Calculations on amorphous indium tin oxide (In:Sn = 5:1 in atomic ratio) with interstitial hydrogen (155-atom supercell, sample 6) with r2SCAN (remark: a learned potential made the glass; not checked against measurements) yield a site-averaged energy over all O sites above the lowest-energy form found, q = +1 of 0.90 eV and a standard deviation of the energy over all O sites, charge +1 of 0.39 eV.